Calculated properties

HISS+SOC predicts that Li3AgAu2At6 (P31m) (remark: doubtful: it includes the strain energy of another functional's geometry) has a ΔE_mix vs. P3m1 LiAgAt2 and P3m1 LiAuAt2 of 0.618 meV atom⁻¹.